Mg4As2S [Fd-3m] by r2SCAN+rVV10 -> density 2.83 g/cc, energy relative to the most stable decomposition products 146 meV atom⁻¹, cohesive energy 3.25 eV atom⁻¹
Sr2NbSbO6 [R-3] by r2SCAN -> density 5.63 g/cc, cohesive energy 5.60 eV atom⁻¹
Sr2PtCuAs2 [P-6m2] by r2SCAN -> magnetic moment per atom 0.00 μ_B/atom
PtSO4 (platinum(II) sulfate) [P4_2/m] by r2SCAN -> ΔHf -0.98 eV atom⁻¹